Task: estimate the PBEsol result for a neutral N vacancy (site 1 of 2) in Al5N4P (space group I-4m2) (50-atom cell).
Answer: density of states within about 0.4 eV of the Fermi level 0.117 states/eV per atom